Calculated properties

| Compound | Space group | Case | Method | Lattice constant a [Å] | Lattice constant b [Å] | Lattice constant c [Å] | Density [g/cm³] | Mean distance to the nearest neighbour [Å] | Shortest distance from Au to its first shell of neighbours [Å] |
|---|---|---|---|---|---|---|---|---|---|
| Co-Au-In compound CoAuIn2 | Cmmm | +2% biaxial strain in the (100) plane | DFT (PBE) | 5.459 | 9.810 | 9.462 | 9.548 | 2.755 | 2.729 |